DFT results

Compound, Symmetry, System, Method, Remark, Result
KBrF6, R-3, -, vdW-DF-C09, -, volume 14.2 Å³/atom
NbTe2, -, ultrathin sheet, LDA, doubtful, density of states within about 0.2 eV of the Fermi level 0.739 states/eV per atom